First-principles data

Compound & Space group & System & Functional & Remark & Result \\
\hline
La$_{2}$Co$_{4}$SbAs$_{3}$ & Amm2 & - & GGA-PBEsol & - & heat of formation -0.72 eV per atom \\
silica & C222$_{1}$ & uniaxial strain ε = +4.5% along [001] & optB88-vdW & doubtful: the cell's symmetry or starting geometry may have kept it from a lower structure & energy relative to the unstrained structure 9.830 meV per atom; σ (uniaxial, tension positive) 0.726 GPa \\
KAgZn$_{3}$SO$_{3}$ & Cm & - & r²SCAN & doubtful & hole effective mass m$_{h}$* harmonically averaged over directions 0.743 m0 \\
beta-HfNBr & R-3m & - & HSE06+D3(BJ) & - & calculated E$_{g}$^dir 3.508 eV \\
ordered Hf$_{0.75}$Zr$_{0.25}$O$_{2}$ & P1 & - & GGA-PBEsol & - & static dielectric constant 18.8 \\
Pt4TeS3 & Pm & - & rVV10 & - & bulk elastic modulus 43 GPa \\
AgTlS & P4/nmm & - & vdW-DF2 & without LO-TO splitting & highest-frequency Γ mode without LO–TO splitting 189 cm-1 \\
Cu4Bi & I4/m & - & MACE-MPA-0 (machine-learned potential) & - & second-order elastic constant C$_{11}$ 113.5 GPa; second-order elastic constant C$_{12}$ 58.61 GPa; second-order elastic constant C$_{13}$ 80.27 GPa; second-order elastic constant C$_{33}$ 96.68 GPa; second-order elastic constant C$_{44}$ 26.78 GPa \\
PdS$_{2}$Cl$_{6}$ & P$\bar{1}$ & under 2 GPa pressure & HSE06+D3 & - & cell volume per atom 23.5 A^3/atom \\
SrMg4S2O3 & Cm & - & GGA-PBEsol & - & CBM effective mass 0.30 m0 \\
C2H3AgClN & P21/m & at 6 GPa & r2SCAN+D3(BJ) & - & cell volume per atom 10.7 A^3/atom \\
ordered Ta$_{0.5}$Nb$_{0.5}$W & Fm$\bar{3}$m & - & HISS & - & bulk elastic modulus 271 GPa \\
PdSnSe$_{2}$ & R$\bar{3}$m & - & WC & - & minimum optical phonon frequency ω$_{min}$ at the Γ point (imaginary modes negative) 91.19 cm-1 \\
BiSeO & I4/mmm & under 2 GPa pressure & HSE & - & calculated bandgap 1.07 eV \\
WTi4 & C2/m & - & vdW-DF2 & - & calculated bandgap 0.00 eV \\
Zr$_{2}$TiZn & P4$_{2}$/mmc & - & r²SCAN & - & heat of formation -0.08 eV per atom \\